Calculated properties

revTPSS predicts that In₂Ga₃PAs₄ (#160) (remark: doubtful: the gap is so narrow that the bands may be crossed or inverted) has a calculated minimum direct band gap of 0.135 eV.

DFT (PBEsol) predicts that LiMgLaPd2 (I-4m2) has a C33 of 107.5 GPa, a C44 of 15.26 GPa, a VRH Poisson's ratio of 0.366, an isotropic aggregate VP of 3.844 km s⁻¹, an isotropic aggregate VS of 1.769 km s⁻¹ and a Debye temperature from elastic constants of 219.2 K.

PET-OMat-S (machine-learned potential) gives Zr2AuAg (Pmmm) (remark: doubtful: it relaxed to a cell whose proportions differ from the given one's by over 8%) a compression modulus of 107 GPa.

hybrid DFT (HSE06) gives V₄FeW₃ (#229) a compression modulus of 264 GPa.

hybrid DFT (HSE06) predicts that YSi2TaO8 (I-4m2) has a calculated minimum direct band gap of 5.272 eV and a hole effective mass mh* harmonically averaged over directions of 2.405 mₑ.

DFT (PBEsol) gives HfZr₂TiO₈ (#35) a calculated minimum direct band gap of 2.666 eV.

DFT (r2SCAN) predicts that SrYAl4 (F-43m) has a softest optical mode frequency at q = 0 (negative if unstable) of 142.4 cm⁻¹.

BEEF-vdW gives LuNiSiN (P4/nmm) a N(E) within ~0.2 eV of EF of 0.346 states/eV per atom.

Measurements on unstrained Ga2O3 (β, C2/m) find a static permittivity of 10.2 (297 K, at 5 to 500 kHz). DFT (r2SCAN) predicts that monoclinic Ga₂O₃ ((001) in-plane biaxial strain of +1%) has a static relative permittivity of 11.1.

B3LYP gives Mg₃Zn₂O₅ (#139) (+5.4% shear, axes [001] and [100]) a calculated minimum direct band gap of 5.120 eV.

PET-OMat-S (machine-learned potential) gives Ta₂NbRh₉ (#164) a C44 of 129.2 GPa, a VRH Poisson's ratio of 0.257, an isotropic aggregate VP of 5.848 km s⁻¹, an isotropic aggregate VS of 3.346 km s⁻¹ and a Debye temperature from elastic constants of 451.1 K.

DFT (r2SCAN) gives Zr4Cu (I4/mmm) a bulk resistivity at room temperature of 55.9 μΩ·cm.

DFT (r2SCAN) gives CaScCu₂Pb₂ (#164) ((0001) in-plane biaxial strain of +1.5%) an out-of-plane strain normal to (0001) of -2.659 %.

r2SCAN+rVV10 predicts that Zr3S2Se4 (P3m1) has a ΔEf of -1.67 eV atom⁻¹.

DFT (PBEsol) gives AgBSe2 (I-42d) a ΔEf of -0.06 eV atom⁻¹.

Experiment gives Ti0.5Si0.5O2 (alloy) a static permittivity of 23 (sol-gel film calcined at 600 C, 0.5 kHz to 13 MHz, approximate). DFT (PBEsol) predicts that TiSiO4 (I41/a) has a static relative permittivity of 22.4.